Computed values

Within HSE06, Hf2S2Se4V (space group #5) (using the SnHf2S2Se4 cell parameters) (remark: doubtful) is found to have a theoretical energy gap of 0.29 eV.
ordered Sb2Se2Te0.5S0.5 (space group #10) (-1% (001) biaxial strain) was studied in HSE06+D3(BJ), where its theoretical energy gap equals 0.16 eV.
AgLiO2 (space group #53) (using the PdAgO2 cell parameters) was studied in r2SCAN, where its theoretical energy gap equals 0.52 eV.
Within r2SCAN+D3(BJ), Hf2Mg3Sc6Ti (space group #65) is found to have a theoretical energy gap of 0.00 eV.
ordered Ba2Zn0.5Cd0.5 (space group #65) (-3% (001) biaxial strain) was studied in HSE06, where its theoretical energy gap equals 0.00 eV.
In experiments on ZnO0.5S0.5 (alloy), the band gap is 2.6 eV (film). Zn2OS (space group I-42d) (-1.2% biaxial strain in the (100) plane) was studied in PBEsol, where its theoretical energy gap equals 1.18 eV.
AlBInP3 (space group #8) was studied in PBE0, where its theoretical energy gap equals 1.97 eV.
ordered Mg0.25Cd0.75S0.5Se0.5 (space group #160) (-1% (0001) biaxial strain) was studied in r2SCAN, where its theoretical energy gap equals 0.52 eV.
Within HSE06, IrV (space group #123) (using the VNi cell parameters) is found to have a theoretical energy gap of 0.00 eV.
LiNa2S4Ta (space group #111) was studied in r2SCAN, where its theoretical energy gap equals 3.51 eV.
Within HSE12s+SOC, N2TaTi (space group #31) (using the TaWN2 cell parameters) is found to have a theoretical energy gap of 0.00 eV.
ordered In0.25Al0.75N (space group #156) (+2% uniaxial deformation along [0001]) was studied in PBEsol, where its theoretical energy gap equals 1.19 eV.
Ca2VO3 (space group Immm) (+1.6% uniaxial strain along [010], other dimensions held) was studied in vdW-DF-cx, where its theoretical energy gap equals 1.05 eV.
S2Sc3Se2 (space group #12) (+3% (001) biaxial strain) was studied in PBEsol, where its theoretical energy gap equals 0.00 eV.
CdP2Pb (space group #122) was studied in LAK (remark: doubtful: so small a gap may close between the k-points), where its theoretical energy gap equals 0.03 eV.
Ba2Ca4SeS5 (space group C2/m) was studied in evGW@r2SCAN, where its theoretical energy gap equals 4.34 eV.